Simulation summary

Calculations on neutral Sb_{Ga} (next to 4 P) in ordered In0.4Ga0.6P0.6Sb0.4 [#8] (relative to the pure elements, supercell of 30 atoms) with MACE-MPA-0 (machine-learned potential) yield a defect formation energy of 1.20 eV.
With HSE06 hybrid DFT, we obtain for a neutral Ag vacancy (next to 11 Ag and 1 Pd) in PdAg8 [I4/mmm] (27-atom cell, Pd-rich) (remark: doubtful: it includes the strain energy of another functional's geometry) a defect formation energy of 0.83 eV.
Calculations on a neutral Si-on-Sn antisite in Nb4C2SiSn [P-6m2] (32-atom cell, from the pure elements) with r2SCAN meta-GGA yield a defect formation energy of 0.03 eV.
Calculations on neutral Vac_{Zn} (14-fold site) in Cu4Zn8Sn [#12] (relative to the pure elements, supercell of 26 atoms) with HSE06 hybrid DFT (remark: doubtful: it includes the strain energy of another functional's geometry) yield a defect formation energy of 0.47 eV.
With DFT (PBEsol), we obtain for a neutral Pd vacancy (site 4 of 6) in Pd9GaSn2 [I4mm] (24-atom cell, from the pure elements) a defect formation energy of 1.13 eV.
With DFT (PBEsol), we obtain for neutral Sc_{Y} (site 2 of 4) in Y4ScSe7 [#8] (relative to the pure elements, supercell of 36 atoms) a defect formation energy of 0.44 eV.
With PET-OMat-S (machine-learned potential), we obtain for a neutral Ga interstitial in Mg2Pt3Ga2 [R-3m] (28-atom cell, from the pure elements) a defect formation energy of 0.87 eV.
Calculations on neutral B_{i} in MoPd6Zn [#123] (relative to the pure elements, supercell of 32 atoms) with SG4 (remark: doubtful: it includes the strain energy of another functional's geometry) yield a defect formation energy of 0.10 eV.
Calculations on neutral Mg_{La} in CaMg6La [#187] (relative to the pure elements, supercell of 48 atoms) with DFT (PBEsol) yield a defect formation energy of 0.50 eV.
With SevenNet-0 (machine-learned potential), we obtain for neutral Vac_{Li} (site 1 of 2) in LiO [#187] (48-atom host supercell, O-rich regime) a defect formation energy of -0.19 eV.
Calculations on neutral Sb_{Si} in Ni9SiSb2 [#123] (relative to the pure elements, supercell of 48 atoms) with r2SCAN meta-GGA yield a defect formation energy of 1.51 eV.
With MACE-MPA-0 (machine-learned potential), we obtain for neutral O_{i} in Sr2Pd6BSi [#12] (relative to the pure elements, supercell of 30 atoms) a defect formation energy of -2.22 eV.